formula; theory; remark; result
trigonal Sb2Te (0001) deposited on hexagonal Nb4AlC3 (0001); r2SCAN+rVV10; -; "work of separation 2.13 J/m²; shortest distance across 2.77 Å; contact potential -0.34 eV"
bcc Nb (111) deposited on tetragonal BaMoO4 (001); r2SCAN+rVV10; this method failed a lab check: work of separation; work of separation 1.77 J/m²
cubic CsCl (110) deposited on α-Ge3N4 (10-10); r2SCAN+rVV10; -; "work of separation 1.01 J/m²; shortest distance across 2.23 Å; interface dipole -1.69 eV"
hcp Os (10-10) deposited on cubic BaZrO3 (100); r2SCAN+rVV10; this method failed a lab check: work of separation; work of separation 2.01 J/m²
I4/m Ga2Te5(101) on F-43m GaP(110); r2SCAN+rVV10; -; "work of separation 0.89 J/m²; shortest distance across 2.38 Å; interface dipole -0.15 eV"
cubic Ir (100) deposited on orthorhombic SrHfO3 (101); r2SCAN+rVV10; this method failed a lab check: work of separation; work of separation 1.96 J/m²
Ir(001) on Si3N4(0001) (α-silicon nitride structure); r2SCAN+rVV10; this method failed its lab check; "work of separation 2.87 J/m²; work of adhesion (at most twice the metal's surface energy) 2.87 J/m²; contact angle 101 degrees"
orthorhombic GeAsSe (001) deposited on tetragonal HgI2 (001); r2SCAN+rVV10; -; "work of separation 0.19 J/m²; shortest distance across 3.73 Å; interface dipole -0.09 eV"
CuPd(110) on Na2O(111) (antifluorite structure); r2SCAN+rVV10; this method failed a lab check: a work of adhesion's change between two substrates; "work of separation 0.68 J/m²; work of adhesion (at most twice the metal's surface energy) 0.68 J/m²; contact angle 131 degrees"
Rh (111)/La2O3 (0001) interface; r2SCAN+rVV10; this method failed a lab check: a work of adhesion's change between two substrates; "work of separation 1.36 J/m²; work of adhesion (at most twice the metal's surface energy) 1.36 J/m²; contact angle 119 degrees"
bilayer NiCl2O8; r2SCAN+rVV10; -; "work of separation 0.187 J/m²; shear stiffness 58.1 GPa/nm; gap between the layers' outermost nuclei 0.763 Å"
rhombohedral RbLuSe2 (0001) deposited on tetragonal CuInSe2 (101); r2SCAN+rVV10; -; "work of separation 0.38 J/m²; shortest distance across 3.35 Å; interface dipole -3.61 eV"